DFT results

Compound; Theory; Remark; Result
SrSnO3/PbSnO3 on SrHfO3(001); a dielectric-dependent hybrid + spin-orbit coupling; -; "barrier height for holes going from SrSnO₃ to PbSnO₃ -1.16 eV; theoretical band gap of SrSnO₃ 4.11 eV; theoretical band gap of PbSnO₃ 3.03 eV"
interface of PbZr₀.₅Ge₀.₅O₃ with NaSbO₃, strained to SrTiO₃ (001); a dielectric-dependent hybrid + spin-orbit coupling; -; "barrier height for holes going from PbZr₀.₅Ge₀.₅O₃ to NaSbO₃ 1.64 eV; theoretical band gap of PbZr₀.₅Ge₀.₅O₃ 3.17 eV; theoretical band gap of NaSbO₃ 3.31 eV"
interface of Sr₀.₅Pb₀.₅TiO₃ with SrTiO₃, strained to SrTiO₃ (001); a dielectric-dependent hybrid + spin-orbit coupling; -; "barrier height for holes going from Sr₀.₅Pb₀.₅TiO₃ to SrTiO₃ 0.843 eV; theoretical band gap of Sr₀.₅Pb₀.₅TiO₃ 2.54 eV; theoretical band gap of SrTiO₃ 3.45 eV"
interface of KNbO₃ with AgNbO₃, strained to BaHf₀.₂₅Ti₀.₇₅O₃ (001); a dielectric-dependent hybrid + spin-orbit coupling; -; "barrier height for holes going from KNbO₃ to AgNbO₃ -0.611 eV; theoretical band gap of KNbO₃ 2.82 eV; theoretical band gap of AgNbO₃ 2.21 eV"
interface of GeSn (12.5% Sn) with Si₀.₁₈₇₅Ge₀.₇₁₈₇₅Sn₀.₀₉₃₇₅, strained to Si₀.₅₉Ge₀.₄₁ (001); HSE06 + spin-orbit coupling; -; "barrier height for holes going from Ge₀.₈₇₅Sn₀.₁₂₅ to Si₀.₁₈₇₅Ge₀.₇₁₈₇₅Sn₀.₀₉₃₇₅ 0.238 eV; theoretical band gap of Si₀.₁₈₇₅Ge₀.₇₁₈₇₅Sn₀.₀₉₃₇₅ 0.486 eV"
interface of β-Al₀.₂₅In₀.₂₅Ga₁.₅O₃ with β-Al₀.₇₅In₀.₅Ga₀.₇₅O₃, strained to β-Ga₂O₃ (001); a dielectric-dependent hybrid + spin-orbit coupling; this method failed a lab check: barrier for holes; barrier height for holes going from β-Al₀.₂₅In₀.₂₅Ga₁.₅O₃ to β-Al₀.₇₅In₀.₅Ga₀.₇₅O₃ -0.107 eV
interface of β-(Al0.25Ga0.75)2O3 with β-(Al0.75Ga0.25)2O3, strained to β-(Al0.75Ga0.25)2O3 (2̄01); a dielectric-dependent hybrid + spin-orbit coupling; this method failed a lab check: barrier for holes; barrier height for holes going from β-(Al0.25Ga0.75)2O3 to β-(Al0.75Ga0.25)2O3 0.337 eV
interface of CdZnO (25% Cd) with ZnO, strained to ZnO (0001); HSE06 + spin-orbit coupling; this method failed a lab check: barrier for holes; barrier height for holes going from Cd₀.₂₅Zn₀.₇₅O to ZnO 0.0608 eV
Si0.09375Ge0.90625/ZnS0.375Se0.625 on GaAs(110); HSE06 + spin-orbit coupling; -; "barrier height for holes going from Si₀.₀₉₃₇₅Ge₀.₉₀₆₂₅ to ZnS₀.₃₇₅Se₀.₆₂₅ 1.68 eV; theoretical band gap of Si₀.₀₉₃₇₅Ge₀.₉₀₆₂₅ 0.745 eV; theoretical band gap of ZnS₀.₃₇₅Se₀.₆₂₅ 2.41 eV"
CdSe/InP on CdS0.5625Se0.4375(110); HSE06 + spin-orbit coupling; -; "barrier height for holes going from CdSe to InP -0.324 eV; theoretical band gap of CdSe 1.35 eV; theoretical band gap of InP 1.17 eV"
Ge/GaAs0.375Sb0.625 on In0.3125Al0.25Ga0.4375As(110); HSE06 + spin-orbit coupling; -; "barrier height for holes going from Ge to GaAs₀.₃₇₅Sb₀.₆₂₅ 0.0332 eV; theoretical band gap of Ge 0.201 eV; theoretical band gap of GaAs₀.₃₇₅Sb₀.₆₂₅ 0.702 eV"
β-Al0.5In0.5GaO3/β-Al1.5In0.25Ga0.25O3 on β-Ga2O3(001); a dielectric-dependent hybrid + spin-orbit coupling; this method failed a lab check: barrier for holes; barrier height for holes going from β-Al₀.₅In₀.₅GaO₃ to β-Al₁.₅In₀.₂₅Ga₀.₂₅O₃ 0.496 eV